DFT results

La2YSb3 [P-3m1, no. 164] | r2SCAN+rVV10 | number of 5p electrons per antimony atom in filled states: 3.8 | centre of gravity of the occupied Sb 5p states with respect to the Fermi energy: -1.82 eV